Simulation summary

thallium hexachloroplatinate (No. 225), (111) facet, 5.6 Å thick / GGA-PBEsol / calculated direct band gap: 1.727 eV